Task: estimate the DFT (r2SCAN) result for Y2NiRh [P4/mmm].
Answer: reflectance (450 nm) 40 %, reflectance (550 nm) 40 %, reflectance (633 nm) 53 % and reflectance (650 nm) 55 %

Task: estimate the r²SCAN+rVV10 result for neodymium diantimonide (NdSb2) [Cmce].
Answer: reflectance (450 nm) 41 %, reflectance (550 nm) 41 %, reflectance (633 nm) 46 % and reflectance (650 nm) 48 %

Q: What does DFT (r2SCAN) give for Sc5Cu4In [P4/mmm]?
A: The reflectance (450 nm) is 36 %, the reflectance (550 nm) is 41 %, the reflectance (633 nm) is 43 % and the reflectance (650 nm) is 44 %.

Task: estimate the DFT (r2SCAN) result for Y9Mg5Pt4 [P4/mmm].
Answer: reflectance (450 nm) 48 %, reflectance (550 nm) 50 %, reflectance (633 nm) 53 % and reflectance (650 nm) 54 %